{"compound": "(010)-oriented CdHg2Zn3Se6 surface", "space_group": "Cm, monoclinic", "system": "19.0 Å film", "method": "PBE+D3(BJ)+U", "remark": "doubtful: it includes the strain energy of another functional's geometry", "surface energy per unit area [J/m²]": 0.36}
{"compound": "(10-10)-oriented Ba2SrPt3Sb3 surface", "space_group": "R32, rhombohedral", "system": "9.1 Å film", "method": "r2SCAN", "remark": "doubtful: it includes the strain energy of another functional's geometry", "surface energy per unit area [J/m²]": 0.72}
{"compound": "(110)-oriented VTaC2 surface", "space_group": "P4/mmm, tetragonal", "system": "8.6 Å film", "method": "PBE", "surface energy per unit area [J/m²]": 1.36}
{"compound": "2H-CuInO2", "space_group": "P63/mmc", "system": "(11-20) surface, 6.6 Å film", "method": "PBEsol", "surface energy per unit area [J/m²]": 0.91}
{"compound": "(11-20)-oriented TiMoC2 surface", "space_group": "R-3m, rhombohedral", "system": "6.1 Å film", "method": "PBEsol", "surface energy per unit area [J/m²]": 3.26}
{"compound": "(11-20)-oriented Al2CTe surface", "space_group": "R3m, rhombohedral", "system": "10.8 Å film", "method": "PBEsol", "surface energy per unit area [J/m²]": 0.47}
{"compound": "alpha-LiAlO2", "space_group": "R-3m", "system": "(11-20) surface, 5.7 Å film", "method": "r2SCAN", "remark": "doubtful: it includes the strain energy of another functional's geometry", "surface energy per unit area [J/m²]": 2.17}
{"compound": "Ga2Al3P4As", "space_group": "Cm", "system": "(010) surface, 3.9 Å film", "method": "PET-MAD-S 1.6 (machine-learned potential)", "surface energy per unit area [J/m²]": 0.74}
{"compound": "zinc-blende ZnSe", "space_group": "F-43m", "system": "(110) surface, 11.8 Å film", "method": "Stillinger-Weber (force field)", "surface energy per unit area [J/m²]": 0.95, "experiment": "surface energy 0.6 J/m² ((110) face, fracture energy, fracture experiments)"}
{"compound": "Cu2SnS3", "space_group": "Cc", "system": "(010) surface, 5.7 Å film", "method": "PET-OMAD-S (machine-learned potential)", "surface energy per unit area [J/m²]": 0.45}
{"compound": "(11-20)-oriented HfSiC2 surface", "space_group": "R3m, rhombohedral", "system": "9.9 Å film", "method": "SevenNet-l3i5 (machine-learned potential)", "remark": "doubtful: the cell, or its vacuum, may be too small for this result", "surface energy per unit area [J/m²]": 1.03}
{"compound": "(010)-oriented TaW surface", "space_group": "Imma, orthorhombic", "system": "9.1 Å film", "method": "EAM (force field)", "surface energy per unit area [J/m²]": 2.26}
{"compound": "alpha-Bi2O3", "space_group": "P21/c", "system": "(010) surface, 8.1 Å film", "method": "r²SCAN+rVV10", "remark": "doubtful: it includes the strain energy of another functional's geometry", "surface energy per unit area [J/m²]": 0.51}
{"compound": "(10-10)-oriented C14 Laves phase ZrRu2 surface", "system": "8.9 Å film", "method": "PBE", "remark": "doubtful: it includes the strain energy of another functional's geometry", "surface energy per unit area [J/m²]": 2.57}
{"compound": "(11-20)-oriented BiSb surface", "space_group": "R3m, rhombohedral", "system": "13.3 Å film", "method": "PBEsol", "surface energy per unit area [J/m²]": 0.42}
{"compound": "(110)-oriented In3PAs2 surface", "space_group": "C2221, orthorhombic", "system": "17.1 Å film", "method": "TPSS", "remark": "doubtful: it includes the strain energy of another functional's geometry", "surface energy per unit area [J/m²]": 0.66}
{"compound": "(11-20)-oriented LiCoO2 surface", "space_group": "P63mc, hexagonal", "system": "7.1 Å film", "method": "WC", "remark": "doubtful: it includes the strain energy of another functional's geometry", "surface energy per unit area [J/m²]": 2.36}
{"compound": "NaLaNi2O4", "space_group": "Amm2", "system": "(010) surface, 9.1 Å film", "method": "MACE-MPA-0 (machine-learned potential)", "surface energy per unit area [J/m²]": 0.69}
{"compound": "InGaAlAs3", "space_group": "Imm2", "system": "(010) surface, 8.3 Å film", "method": "PBE", "surface energy per unit area [J/m²]": 0.56}
{"compound": "(010)-oriented AgGaSSe surface", "space_group": "Cc, monoclinic", "system": "8.2 Å film", "method": "r²SCAN+rVV10", "remark": "doubtful: it includes the strain energy of another functional's geometry", "surface energy per unit area [J/m²]": 0.51}
{"compound": "(0001)-oriented MoRu3 surface", "space_group": "P63/mmc, hexagonal", "system": "10.7 Å film", "method": "PBE", "surface energy per unit area [J/m²]": 2.39}
{"compound": "(100)-oriented WMo surface", "space_group": "Cmmm, orthorhombic", "system": "7.9 Å film", "method": "PBE", "remark": "doubtful: it includes the strain energy of another functional's geometry", "surface energy per unit area [J/m²]": 3.89}
{"compound": "(110)-oriented ZnCdO2 surface", "space_group": "P4/mmm, tetragonal", "system": "4.6 Å film", "method": "PBE", "surface energy per unit area [J/m²]": 0.43}
{"compound": "(10-10)-oriented NiAs-type CrSe surface", "space_group": "P63/mmc, hexagonal", "system": "6.5 Å film", "method": "BLYP", "remark": "not the ground state; doubtful: it includes the strain energy of another functional's geometry", "surface energy per unit area [J/m²]": 0.24}